Calculated properties

With DFT-r2SCAN, we obtain for AgBiF4 (I4_1md, no. 109) (remark: doubtful) an orientationally averaged effective hole mass (harmonic average) of 4.026 m₀.
Calculations on Li3Tl2Br5 (C2/m, no. 12) with GAM yield an orientationally averaged effective hole mass (harmonic average) of 0.704 m₀.
Calculations on Ba2ZrMnO6 (Fm-3m) with DFT-r2SCAN (remark: not the ground state; doubtful) yield an orientationally averaged effective hole mass (harmonic average) of 1.229 m₀.
With DFT-PBEsol, we obtain for SrCaSe3S (Aem2, no. 39) an orientationally averaged effective hole mass (harmonic average) of 0.421 m₀, a Hill shear modulus of 28.74 GPa, a Young's modulus E in the Hill approximation of 72.61 GPa, a max. Γ phonon freq. (computed cell) of 352.6 cm-1, a formation energy referenced to the P4/nbm phases of SrCaSe4 and SrCaS4 of 13.06 meV atom⁻¹ and a ν (Hill average) of 0.263.
Calculations on Sr2Cu2OSeF2 (P4mm) with DFT-PBEsol (remark: doubtful) yield an orientationally averaged effective hole mass (harmonic average) of 0.768 m₀.
With HLE17, we obtain for CuAgB2S4 (I-4, no. 82) an orientationally averaged effective hole mass (harmonic average) of 1.099 m₀.
With DFT-r2SCAN, we obtain for CaPbMo2O8 (I-4, no. 82) an orientationally averaged effective hole mass (harmonic average) of 1.865 m₀, a Hill shear modulus of 33.59 GPa, a Young's modulus E in the Hill approximation of 88.29 GPa, a formation energy referenced to the I41/a phases of CaMoO4 and PbMoO4 of 10.12 meV atom⁻¹, a ν (Hill average) of 0.314 and a vL (polycrystal) of 4.707 km s⁻¹.
Calculations on Rb3K2CuP2 (R-3m, no. 166) with r2SCAN+D4+SOC (remark: doubtful) yield an orientationally averaged effective hole mass (harmonic average) of 1.562 m₀.
Calculations on a two-dimensional crystal of HfTiSnS6 (R3, no. 146) (2-layer slab) with N12-SX yield an orientationally averaged effective hole mass (harmonic average) of 0.345 m₀.
With r2SCAN+D3(BJ), we obtain for AlIn3O6 (Imm2, no. 44) (remark: doubtful) an orientationally averaged effective hole mass (harmonic average) of 3.078 m₀.
Calculations on YZnPO (C2/m) with DFT-r2SCAN yield an orientationally averaged effective hole mass (harmonic average) of 0.363 m₀.
With r2SCAN+D3(BJ), we obtain for Sn3S5Se (P31m, no. 157) an orientationally averaged effective hole mass (harmonic average) of 1.371 m₀.